First-principles data

Crystal & Space group & Case & Functional & Result \\
\hline
hexagonal Ag$_{3}$Au & P6$_{3}$/mmc & - & DFT (PBEsol) & average DOS within approximately ±0.2 eV of the Fermi level 0.302 states/eV per atom \\
orthorhombic AlTa$_{2}$Zn & Amm2 & - & rev-vdW-DF2 & average DOS within approximately ±0.2 eV of the Fermi level 0.473 states/eV per atom; ⟨v$_{F}$⟩ 3.866 10⁵ m/s \\
trigonal BaLaSi$_{2}$Zn$_{2}$ & P-3m1 & +1% biaxial strain parallel to (0001) & r2SCAN meta-GGA & average DOS within approximately ±0.2 eV of the Fermi level 0.532 states/eV per atom; total energy per atom referenced to zero strain 2.175 meV/atom; mean biaxial stress (tension positive) 1.408 GPa \\
tetragonal HfMgPt$_{4}$Zn$_{2}$ & P4/mmm & - & GAM & average DOS within approximately ±0.2 eV of the Fermi level 0.411 states/eV per atom \\